Calculated properties

formula & case & method & remark & result \\
\hline
dmbd (2,3-dimethylbutadiene) H-loss step Ru(dmbd)(CO)3* → Ru(CH3C(CH)C(CH2)CH3)(CO)3* + H* on Ru(0001) precovered with 7.5 CO per nm² & 1.59 nm² cell, dmbd: 2,3-dimethylbutadiene & harmonic transition-state theory on rev-vdW-DF2 & this method missed its lab check on clean surfaces' barriers; the barrier may be too high, as the path starts above the reactants' lowest state; only an estimate, as no saddle converged; may be too fast, as any rise to the separated fragments isn't counted & base-10 logarithm of the forward reaction rate constant in s⁻¹ at 200 °C 5.1; base-10 logarithm of the forward reaction rate constant in s⁻¹ at 300 °C 6.6; base-10 logarithm of the forward reaction rate constant in s⁻¹ at 400 °C 7.7; log10 of the reactive sticking coefficient at 300 °C, neglecting site blocking by the layer 0.0 \\
the reaction IrCl3* → IrCl2* + Cl* on Ir(111) precovered with 21.3 B per nm² & 1.03 nm² cell & harmonic transition-state theory on r2SCAN+rVV10//rev-vdW-DF2 & the same calculation in rev-vdW-DF2 missed its lab check on clean surfaces' barriers; the surface itself rearranges; it may split as it lands; the barrier may be too high, as the path starts above the reactants' lowest state; the saddle has no imaginary mode on a rigid slab; the search may have missed a lower arrangement of the layer; may be too fast, as any rise to the separated fragments isn't counted & base-10 logarithm of the forward reaction rate constant in s⁻¹ at 200 °C 8.0; base-10 logarithm of the forward reaction rate constant in s⁻¹ at 300 °C 8.7; base-10 logarithm of the forward reaction rate constant in s⁻¹ at 400 °C 9.3 \\
reaction Rh(C2H4)2(Cp)* → Rh(C2H4)2* + (Cp)* on Rh(111) precovered with 1.3 (Cp) per nm² & simulation cell of 1.57 nm² in the surface plane & harmonic transition-state theory on optB88-vdW//rev-vdW-DF2 & the same calculation in rev-vdW-DF2 missed its lab check on clean surfaces' barriers; the path may rise further; only an estimate, as no saddle converged; may be too fast, as any rise to the separated fragments isn't counted & base-10 logarithm of the forward reaction rate constant in s⁻¹ at 200 °C 8.9; base-10 logarithm of the forward reaction rate constant in s⁻¹ at 300 °C 9.6; base-10 logarithm of the forward reaction rate constant in s⁻¹ at 400 °C 10.2 \\
dissociation of adsorbed N2H4 into adsorbed NH2NH and H on C6H6-precovered Mo(110) (1.7 C6H6 per nm²) & simulation cell of 1.75 nm² in the surface plane & harmonic transition-state theory on r2SCAN+rVV10//rev-vdW-DF2 & the same calculation in rev-vdW-DF2 missed its lab check on clean surfaces' barriers & base-10 logarithm of the forward reaction rate constant in s⁻¹ at 200 °C 9.1; base-10 logarithm of the forward reaction rate constant in s⁻¹ at 300 °C 9.7; base-10 logarithm of the forward reaction rate constant in s⁻¹ at 400 °C 10.2; log10 of the reverse rate constant in s⁻¹ at 300 °C, per site at unit coverages -3.3 \\